[HSEsol] Na2AgAuO2 (space group Fmmm): mean atomic volume = 17 Å³/atom
[r2SCAN+rVV10] K2Bi2Ti3O10 (space group Aea2): mean atomic volume = 13 Å³/atom